CdAuF5 (space group P-1), cell parameters taken from CaAuF5 by GGA-PBEsol → hole effective mass (harmonic mean over directions) 2.226 m₀, arithmetic mean of the Voigt and Reuss shear moduli 11.40 GPa, Hill-averaged Young's modulus 28.13 GPa, isotropic aggregate VP 2.446 km s⁻¹, vt (polycrystal) 1.442 km s⁻¹
SOCl2 (sulfurous oxychloride) (space group P2_1/m) by r²SCAN+D4 → hole effective mass (harmonic mean over directions) 2.833 m₀
Hf3S5Se (space group Cm), +2.25% [010]/[100] shear strain by rev-vdW-DF2 → hole effective mass (harmonic mean over directions) 0.347 m₀, energy difference ΔE with respect to the unstrained lattice 0.851 meV atom⁻¹, tangential stress 0.540 GPa
Mg4Sn2S3Se3 (space group Cm) by BLYP → hole effective mass (harmonic mean over directions) 0.593 m₀
ordered Li4Sn0.5Si0.5O4 (space group Amm2) by HSE (remark: doubtful) → hole effective mass (harmonic mean over directions) 2.163 m₀
C4H8N2O3 (space group P2_1), pressurized to 2 GPa by rVV10 (remark: doubtful) → hole effective mass (harmonic mean over directions) 2.392 m₀
Ag2CdSiSTe3 (space group Cm), ordering with Cm symmetry, 50% of pairs unlike by r²SCAN → hole effective mass (harmonic mean over directions) 0.381 m₀, energy per atom referenced to the Cm-ordered phase with 67% unlike pairs -1.564 meV atom⁻¹
WTe2 (tungsten(IV) telluride) (space group P-6m2), biaxially strained by -1% in the (0001) plane by r²SCAN → hole effective mass (harmonic mean over directions) 0.614 m₀
CaZrPb2O6 (space group P4mm) by GGA-PBEsol → hole effective mass (harmonic mean over directions) 1.111 m₀
Cs2NiCl5 (space group P4/mmm) by GGA-PBEsol (remark: doubtful) → hole effective mass (harmonic mean over directions) 0.307 m₀
CrPtF6 (space group P-1), cell parameters taken from CuPtF6 by HISS → hole effective mass (harmonic mean over directions) 2.167 m₀, highest spin moment of any atom 2.507 μB
C6Al2Cl10N2S4 (space group P-1), pressurized to 0.5 GPa by r²SCAN+D3(BJ) → hole effective mass (harmonic mean over directions) 2.960 m₀